Crystal	Space group	Functional	Result
Am2Ti2O5S2	I4/mmm	r²SCAN	orbital-resolved DOS at EF for Am 6d (eV⁻¹ per Am atom) 0.016; orbital-resolved DOS at EF for Am 5f (eV⁻¹ per Am atom) 0.21; orbital-resolved DOS at EF for Ti 3d (eV⁻¹ per Ti atom) 0.014; orbital-resolved DOS at EF for O 2p (eV⁻¹ per O atom) 0.002; orbital-resolved DOS at EF for S 3p (eV⁻¹ per S atom) 0.067
intermetallic CePt2Al2	P4/nmm	r²SCAN	orbital-resolved DOS at EF for Ce 5d (eV⁻¹ per Ce atom) 0.85; orbital-resolved DOS at EF for Ce 4f (eV⁻¹ per Ce atom) 0.81; orbital-resolved DOS at EF for Pt 5d (eV⁻¹ per Pt atom) 0.37; orbital-resolved DOS at EF for Al 3p (eV⁻¹ per Al atom) 0.54